Q: What does r2SCAN+rVV10 give for K6I5Br [C2/m, no. 12]?
A: The mean K Bader volume is 22.8 Å^3, the mean I Bader volume is 62.1 Å^3 and the mean Br Bader volume is 51.4 Å^3.